DFT results

LAK on r2SCAN geometries gives cerium-doped rutile GeO$_{2}$ (P42/mnm), 2.08% Ge-site substitution, 7.5×10²⁰ cm⁻³ (periodic neutral dopants, r2SCAN lattice of the undoped material, dopant site symmetry mmm, SOC not included) (remark: not checked against measurements; another form is close in energy, and other methods may prefer it) a mean energy of the second-lowest Ce f level in the conduction band (above the valence band edge) of 3.55 eV, a bottom of the second-lowest Ce f level in the conduction band (above the valence band edge) of 3.39 eV, a top of the second-lowest Ce f level in the conduction band (above the valence band edge) of 3.70 eV, a filling of the second-lowest Ce f level in the conduction band of 0.0 % and a share on Ce of the second-lowest Ce f level in the conduction band of 84 %.